DFT results

Hf4AlC2Se (space group P-6m2), S substituting for Se, 1 in 4 by r²SCAN => substitution energy -0.77 eV
Pb5SSe2Te2 (space group Fmm2), substitutional bromine impurity at the tellurium site (site 1 of 2), substituted fraction x = 1/6 by LDA (remark: doubtful) => substitution energy -0.71 eV
Ba2TiSnO6 (space group Fm-3m), Pb substituting for Ba, 1 in 8 by PET-OMAD-S (machine-learned potential) => substitution energy 4.26 eV
MgCuSnS4 (space group Imma), Sb substituting for Mg, 1 in 4 by GGA-PBEsol => substitution energy 0.82 eV
Rh5Al (space group Cmmm), substitutional lead impurity at the aluminum site, substituted fraction x = 1/6 by vdW-DF3-opt1 (remark: doubtful: it includes the strain energy of another functional's geometry) => substitution energy 2.41 eV
PdSi3P4 (space group I-42m), substitutional bismuth impurity at the silicon site (site 2 of 2), substituted fraction x = 1/12 by HSE (remark: doubtful: it includes the strain energy of another functional's geometry) => substitution energy 2.12 eV
Rb2LiCdF6 (space group Fm-3m), substitutional magnesium impurity at the lithium site, substituted fraction x = 1/4 by HSE => substitution energy -6.55 eV
Zr3Pd3Zn2Al (space group Cm), substitutional gallium impurity at the zinc site, substituted fraction x = 1/12 by GGA-PBEsol => substitution energy -0.63 eV
Y4ScSe4 (space group I4/m), substitutional zirconium impurity at the yttrium site, substituted fraction x = 1/16 by HSE => substitution energy 1.34 eV
CaYIr4 (space group F-43m), substitutional strontium impurity at the yttrium site, substituted fraction x = 1/4 by vdW-DF3-opt2 => substitution energy 1.58 eV
TaIrSi (space group F-43m), substitutional ruthenium impurity at the iridium site, substituted fraction x = 1/16 by r²SCAN => substitution energy 1.62 eV
SnGe4Si (space group P3m1), substitutional bismuth impurity at the germanium site (next to 1 Si and 3 Sn), substituted fraction x = 1/16 by r²SCAN (remark: doubtful) => substitution energy 1.25 eV